DFT results

Crystal	Space group	Case	experiment	Functional	Result
Kr	Fm-3m, #225	-	Kr (solid, Fm-3m): band gap = 11.62 eV (4.2 K, exciton absorption series limit)	mBEEF	computed min. direct gap 7.822 eV
ordered In0.25Sc0.75N	R3m, #160	ε_biax = +2.4% in the (0001) plane	-	HSE06	computed min. direct gap 2.741 eV
Cd2Hg4Se3S3	P1	+2% biaxial strain in the (010) plane, other dimensions held	-	HSE06	computed min. direct gap 0.532 eV; E_strain 8.147 meV per atom; mean in-plane stress (negative in compression) 2.474 GPa
pyrochlore-type In2Si2O7	-	-	-	revM06	computed min. direct gap 6.428 eV